First-principles data

cubic Cd3 Pu1 (Pm-3m) / r2SCAN (remark: not the ground state; doubtful) / highest Gamma-point phonon wavenumber of the calculated cell: 114.1 1/cm